Simulation summary

| crystal | system | method | remark | quadrupole coupling C_Q of ⁷¹Ga [MHz] |
|---|---|---|---|---|
| amorphous InGaZnO4 | Ga atom (bonded to 4 O; 3.92 Å from the defect) at an O vacancy holding two H (charge 0; as two H on metals; the missing O was bonded to 2 Ga and 1 Zn; nearest metals Ga at 1.9 Å, Zn at 2.1 Å, Ga at 2.5 Å, Ga at 3.1 Å and Zn at 3.4 Å) | HSE06 on r2SCAN geometries | such values missed their lab check; a learned potential made the glass | -10.8 |